DFT results

crystal & symmetry & case & theory & remark & result \\
\hline
orthorhombic ZrSi$_{2}$ & Cmcm & suspended (110)-oriented film, 0.48 nm in thickness,, 8 atomic layers, both faces Si-terminated and cut 0.37 Å above the next Si layer, 300 K, current along [001], by projection on atomic spheres & DFT (r2SCAN) & partly reconstructed from the ideal cut & share of the ballistic conductance (layer 1 from the top, Si) 8.7 %; share of the ballistic conductance (layer 2 from the top, Si) 7.8 %; share of the ballistic conductance (layer 3 from the top, Si) 7.2 %; share of the ballistic conductance (layer 4 from the top, Zr) 26.3 % \\
tetragonal TaAs & I4$_{1}$md & suspended (001)-oriented film, 2.93 nm in thickness,, 20 atomic layers, unlike faces with the top one Ta-terminated, 300 K, current along the less conductive in-plane <100> axis, by projection on atomic spheres & DFT (r2SCAN) & magnetic here, unlike the bulk, perhaps spuriously & share of the ballistic conductance (layer 13 from the top, Ta) 4.6 %; share of the ballistic conductance (layer 14 from the top, As) 1.2 %; share of the ballistic conductance (layer 15 from the top, Ta) 6.7 %; share of the ballistic conductance (layer 16 from the top, As) 1.1 %; share of the ballistic conductance (layer 17 from the top, Ta) 6.3 %; share of the ballistic conductance (layer 18 from the top, As) 1.8 % \\
tetragonal Al$_{3}$Zr & I4/mmm & suspended (101)-oriented film, 2 nm in thickness,, D023 structure, 41 atomic layers, both faces Al-terminated and cut 0.49 Å above the next Al layer, 300 K, current along [010], by projection on atomic spheres & DFT (r2SCAN) & - & share of the ballistic conductance (layer 13 from the top, Al) 0.6 %; share of the ballistic conductance (layer 14 from the top, Zr) 6.2 %; share of the ballistic conductance (layer 15 from the top, Al) 0.6 %; share of the ballistic conductance (layer 16 from the top, Al) 0.7 %; share of the ballistic conductance (layer 17 from the top, Al) 0.5 %; share of the ballistic conductance (layer 18 from the top, Al) 0.6 % \\
AuAl2 & Fm-3m & free-standing 2.9 nm thick (100) film, 19 atomic layers, both faces Al-terminated, 300 K, current along [011], by projection on atomic spheres & DFT (r2SCAN) & - & share of the ballistic conductance (layer 7 from the top, Al) 3.7 %; share of the ballistic conductance (layer 8 from the top, Au) 6.5 %; share of the ballistic conductance (layer 9 from the top, Al) 3.9 %; share of the ballistic conductance (layer 10 from the top, Au) 6.7 % \\
orthorhombic NiSi & Pnma & suspended (100)-oriented film, 1.28 nm in thickness,, 20 atomic layers, both faces Si-terminated and cut 0.87 Å above the next Ni layer, with 5.4 H atoms/nm² adsorbed in an ordered layer on the top face, 300 K, current along [010], by projection on atomic spheres & DFT (r2SCAN) & - & share of the ballistic conductance (layer 6 from the top, Ni) 6.7 %; share of the ballistic conductance (layer 7 from the top, Ni) 7.3 %; share of the ballistic conductance (layer 8 from the top, Si) 1.6 %; share of the ballistic conductance (layer 9 from the top, Si) 1.6 %; share of the ballistic conductance (layer 10 from the top, Ni) 6.8 %; share of the ballistic conductance (layer 11 from the top, Ni) 6.4 % \\
tetragonal NbP & I4$_{1}$md & suspended (112)-oriented film, 1.09 nm in thickness,, 10 atomic layers, unlike faces with the top one Nb-terminated, with 3.4 F atoms/nm² adsorbed in an ordered layer on the top face, 300 K, current along [1-10], by projection on atomic spheres & DFT (r2SCAN) & magnetic here, unlike the bulk, perhaps spuriously; functionals differ widely on its moments & share of the ballistic conductance (layer 6 from the top, P) 0.7 %; share of the ballistic conductance (layer 7 from the top, Nb) 10.6 %; share of the ballistic conductance (layer 8 from the top, P) 0.7 %; share of the ballistic conductance (layer 9 from the top, Nb) 30.3 %; share of the ballistic conductance (layer 10 from the top, P) 1.8 % \\
cubic Pt & Fm$\bar{3}$m & suspended (111)-oriented film, 0.68 nm in thickness,, 3 atomic layers, with 7.5 N atoms/nm² adsorbed in an ordered layer on the top face, 300 K, current along [10-1], by projection on atomic spheres & DFT (PBEsol) & the adsorbed layer is unstable against desorbing as molecules & share of the ballistic conductance (on the adsorbed N) 3.0 %; share of the ballistic conductance (layer 1 from the top) 17.9 %; share of the ballistic conductance (layer 2 from the top) 38.0 %; share of the ballistic conductance (layer 3 from the top) 41.0 % \\
TaC & Fm-3m & free-standing 2.97 nm thick (111) film, 23 atomic layers, both faces Ta-terminated, 300 K, current along [10-1], by projection on atomic spheres & DFT (r2SCAN) & - & share of the ballistic conductance (layer 7 from the top, Ta) 7.7 %; share of the ballistic conductance (layer 8 from the top, C) 2.1 %; share of the ballistic conductance (layer 9 from the top, Ta) 7.7 %; share of the ballistic conductance (layer 10 from the top, C) 1.7 %; share of the ballistic conductance (layer 11 from the top, Ta) 7.7 %; share of the ballistic conductance (layer 12 from the top, C) 2.0 % \\
cubic OsAl & Pm$\bar{3}$m & suspended (111)-oriented film, 1.12 nm in thickness,, 13 atomic layers, both faces Al-terminated, 300 K, current along [10-1], by projection on atomic spheres & DFT (r2SCAN) & - & share of the ballistic conductance (layer 1 from the top, Al) 1.8 %; share of the ballistic conductance (layer 2 from the top, Os) 16.7 %; share of the ballistic conductance (layer 3 from the top, Al) 0.6 %; share of the ballistic conductance (layer 4 from the top, Os) 14.9 %; share of the ballistic conductance (layer 5 from the top, Al) 0.2 %; share of the ballistic conductance (layer 6 from the top, Os) 15.7 % \\
orthorhombic Ni$_{2}$Si & Pnma & suspended (001)-oriented film, 1.75 nm in thickness,, 30 atomic layers, both faces Ni-terminated and cut 0.64 Å above the next Si layer, 300 K, current along [010], by projection on atomic spheres & DFT (r2SCAN) & - & share of the ballistic conductance (layer 13 from the top, Ni) 4.7 %; share of the ballistic conductance (layer 14 from the top, Si) 0.7 %; share of the ballistic conductance (layer 15 from the top, Ni) 4.5 % \\
tetragonal Al$_{3}$Hf & I4/mmm & suspended (001)-oriented film, 1.11 nm in thickness,, D022 structure, 5 atomic layers, both faces Al-terminated, 300 K, current along [010], by projection on atomic spheres & DFT (r2SCAN) & - & share of the ballistic conductance (layer 1 from the top, Al) 13.0 %; share of the ballistic conductance (layer 2 from the top, Al/Hf) 35.1 %; share of the ballistic conductance (layer 3 from the top, Al) 3.9 % \\
Au & Fm-3m & free-standing 1.19 nm thick (111) film, 5 atomic layers, with 6.8 Cl atoms/nm² adsorbed in an ordered layer on the top face, 300 K, current along [10-1], by projection on atomic spheres & DFT (r2SCAN) & the adsorbed atoms are so close that they probably repel and overlap & share of the ballistic conductance (on the adsorbed Cl) 9.4 %; share of the ballistic conductance (layer 1 from the top) 15.1 %; share of the ballistic conductance (layer 2 from the top) 18.6 %; share of the ballistic conductance (layer 3 from the top) 18.9 %; share of the ballistic conductance (layer 4 from the top) 18.9 %; share of the ballistic conductance (layer 5 from the top) 19.1 % \\
Ag & Fm-3m & free-standing 0.71 nm thick (111) film, 3 atomic layers, with 6.9 H atoms/nm² adsorbed in an ordered layer on the top face, 300 K, current along [10-1], by projection on atomic spheres & DFT (r2SCAN) & the adsorbed layer is unstable against desorbing as molecules & share of the ballistic conductance (on the adsorbed H) 2.7 %; share of the ballistic conductance (layer 1 from the top) 30.2 %; share of the ballistic conductance (layer 2 from the top) 32.8 %; share of the ballistic conductance (layer 3 from the top) 34.4 % \\
CuAl2 & I4/mcm & free-standing 3.11 nm thick (110) film, 29 atomic layers, both faces Al-terminated and cut 1.35 Å above the next Al layer, with 4.9 O atoms/nm² adsorbed in an ordered layer on the top face, 300 K, current along [001], by projection on atomic spheres & DFT (r2SCAN) & - & share of the ballistic conductance (layer 18 from the top, Al) 1.7 %; share of the ballistic conductance (layer 19 from the top, Cu) 8.3 %; share of the ballistic conductance (layer 20 from the top, Al) 1.6 %; share of the ballistic conductance (layer 21 from the top, Al) 3.1 %; share of the ballistic conductance (layer 22 from the top, Al) 1.6 %; share of the ballistic conductance (layer 23 from the top, Cu) 7.7 % \\
cubic CoSi & P2$_{1}$3 & suspended (110)-oriented film, 0.62 nm in thickness,, 12 atomic layers, both faces Si-terminated and cut 0.58 Å above the next Co/Si layer, with 3.7 O atoms/nm² adsorbed in an ordered layer on the top face, 300 K, current along [001], by projection on atomic spheres & DFT (r2SCAN) & magnetic here, unlike the bulk, perhaps spuriously; functionals differ widely on its moments & share of the ballistic conductance (layer 6 from the top, Si) 0.9 %; share of the ballistic conductance (layer 7 from the top, Si) 1.3 %; share of the ballistic conductance (layer 8 from the top, Co/Si) 9.8 %; share of the ballistic conductance (layer 9 from the top, Co) 10.4 %; share of the ballistic conductance (layer 10 from the top, Co) 7.0 %; share of the ballistic conductance (layer 11 from the top, Co/Si) 18.7 % \\
orthorhombic RhSi & Pnma & freestanding NW (wire axis ∥ [100], D = 0.94 nm), 28 atoms per repeat, as Rh14Si14, 300 K, current along the wire, by projection on atomic spheres & DFT (r2SCAN) & partly reconstructed from the ideal cut; very sensitive to the Fermi level & share of the ballistic conductance (on the undercoordinated atoms) 80.0 % \\
orthorhombic Cu$_{3}$Al & Pmmn & freestanding NW (wire axis ∥ [001], D = 0.74 nm), with the a axis shorter than b, 16 atoms per repeat, as Al4Cu12, 300 K, current along the wire, by projection on atomic spheres & DFT (r2SCAN) & - & share of the ballistic conductance (on the undercoordinated atoms) 88.0 % \\
tetragonal NbAs & I4$_{1}$md & suspended (001)-oriented film, 2.95 nm in thickness,, 20 atomic layers, unlike faces with the top one Nb-terminated, 300 K, current along the more conductive in-plane <100> axis, by projection on atomic spheres & DFT (r2SCAN) & magnetic here, unlike the bulk, perhaps spuriously & share of the ballistic conductance (layer 13 from the top, Nb) 4.6 %; share of the ballistic conductance (layer 14 from the top, As) 1.3 %; share of the ballistic conductance (layer 15 from the top, Nb) 8.2 %; share of the ballistic conductance (layer 16 from the top, As) 1.1 %; share of the ballistic conductance (layer 17 from the top, Nb) 7.4 %; share of the ballistic conductance (layer 18 from the top, As) 1.7 % \\
cubic Mo$_{3}$Si & Pm$\bar{3}$n & suspended (110)-oriented film, 1.12 nm in thickness,, 13 atomic layers, both faces Si-terminated, 300 K, current along [001], by projection on atomic spheres & DFT (r2SCAN) & - & share of the ballistic conductance (layer 1 from the top, Si) 1.5 %; share of the ballistic conductance (layer 2 from the top, Mo) 12.8 %; share of the ballistic conductance (layer 3 from the top, Mo) 11.4 %; share of the ballistic conductance (layer 4 from the top, Mo) 8.2 %; share of the ballistic conductance (layer 5 from the top, Si) 0.7 %; share of the ballistic conductance (layer 6 from the top, Mo) 9.6 % \\
TiAl & P4/mmm & free-standing 1.83 nm thick (110) film, indices of the four-atom cell, 13 atomic layers, both faces Al-terminated, 300 K, current along [1-10], by projection on atomic spheres & DFT (r2SCAN) & magnetic here, unlike the bulk, perhaps spuriously; functionals differ widely on its moments & share of the ballistic conductance (layer 13 from the top, Al) 1.6 % \\
tetragonal Ru$_{2}$Al$_{3}$ & I4/mmm & suspended (001)-oriented film, 2.14 nm in thickness,, 15 atomic layers, both faces Al-terminated and cut 1.26 Å above the next Ru layer, 300 K, current along [010], by projection on atomic spheres & DFT (r2SCAN) & - & share of the ballistic conductance (layer 1 from the top, Al) 1.2 %; share of the ballistic conductance (layer 2 from the top, Ru) 15.9 %; share of the ballistic conductance (layer 3 from the top, Al) 0.7 %; share of the ballistic conductance (layer 4 from the top, Ru) 12.9 %; share of the ballistic conductance (layer 5 from the top, Al) 1.7 %; share of the ballistic conductance (layer 6 from the top, Al) 1.3 % \\
IrSi & Pnma & free-standing 1.26 nm thick (001) film, 16 atomic layers, both faces Si-terminated and cut 0.89 Å above the next Ir layer, 300 K, current along [010], by projection on atomic spheres & DFT (r2SCAN) & - & share of the ballistic conductance (layer 7 from the top, Ir) 8.8 %; share of the ballistic conductance (layer 8 from the top, Si) 0.9 % \\